First-principles data

[r²SCAN] PtNiGeSi (Pmn2_1, No. 31): E_f = -0.47 eV per atom
[DFT-LDA] HfTi3N4 (Pm-3m) (remark: doubtful: it includes the strain energy of another functional's geometry): E_f = -2.14 eV per atom
[RPA@r²SCAN] PdAg2 (P-3m1): E_f = -0.04 eV per atom
[r²SCAN+rVV10] Ti-Re-Mo-Ni compound Ti6ReMoNi4 (I4/mmm, No. 139): E_f = -0.35 eV per atom
[WC] indium gallium aluminum arsenide In2Ga3AlAs6 (P-4m2, No. 115): E_f = -0.29 eV per atom
[SevenNet-l3i5 (machine-learned potential)] magnesium yttrium sulfide MgY2S3 (P-3m1, No. 164): E_f = -1.75 eV per atom
[SevenNet-l3i5 (machine-learned potential)] Sn3CSi (R3m, No. 160): E_f = 0.55 eV per atom
[r²SCAN+rVV10] MgCdZnTeSe2 (Pm, No. 6): E_f = -0.86 eV per atom
[SevenNet-0 (machine-learned potential)] ordered Ba0.2Ca0.8O (C2/m, No. 12): E_f = -2.83 eV per atom
[RPA@r²SCAN] CsKPH (P3m1, No. 156): E_f = -0.38 eV per atom
[optPBE-vdW] Cd-Mg-Pt-Al compound CdMgPt2Al (I-4m2, No. 119): E_f = -0.63 eV per atom
[r²SCAN] GaAl4As2N3 (C2, No. 5): E_f = -0.84 eV per atom
[MS0] Sr-Ca-Au-Ag compound SrCaAuAg (F-43m, No. 216): E_f = -0.51 eV per atom
[PET-OMAD-S (machine-learned potential)] Nb-Ga compound Nb3Ga (Pmmn, No. 59): E_f = -0.09 eV per atom
[WC] magnesium palladium arsenide MgPd2As (Fm-3m, No. 225): E_f = -0.52 eV per atom
[OFR2] MgCd2Se3 (P63mc): E_f = -0.88 eV per atom
[r²SCAN+rVV10] ordered W0.5Mo0.5Te2 (R3m, No. 160): E_f = -0.19 eV per atom
[r²SCAN] InGa6P4Sb3 (Cm): E_f = -0.32 eV per atom
[r²SCAN] titanium molybdenum antimonide TiMo5Sb2 (P-4m2, No. 115): E_f = -0.10 eV per atom
[OFR2] Mn-Pt-Ga compound MnPt2Ga (Fm-3m, No. 225): E_f = -0.50 eV per atom
[r²SCAN] SnSi5C6 (Pmm2, No. 25): E_f = -0.13 eV per atom
[r²SCAN+D3(BJ)-ATM] Mg4SnGeO8 (P3m1, No. 156): E_f = -2.42 eV per atom
[vdW-DF-cx] magnesium manganese silicide MgMnSi (P4/nmm, No. 129) (remark: not the ground state; doubtful: it includes the strain energy of another functional's geometry): E_f = -0.23 eV per atom
[r²SCAN] HgAl4As4S (R3m, No. 160): E_f = -0.59 eV per atom